Computed values

Compound & Space group & Case & Functional & Remark & m_e* [m0] & observed \\
\hline
Hf2ZrTiO8 & I-42m & - & DFT-PBE & - & 2.75 & - \\
8H-ZnS & - & - & DFT (LDA) & - & 0.17 & ZnS (phase not stated): electron mass 0.28 m_e (300 K) \\
Li2LaBiS4 & C2/m, No. 12 & - & DFT-PBEsol & - & 0.42 & - \\
Ga2AsCl & Pmn21 & -2% biaxial strain in the (001) plane & DFT-PBEsol & doubtful & 0.49 & - \\